Computed values

Pt2YB2C in I4/mmm by r2SCAN => density ρ 11.05 g/cm3, energy above the lowest-energy combination of other phases 62 meV/atom, cohesion energy 6.61 eV/atom, D(EF) 0.37 per eV per atom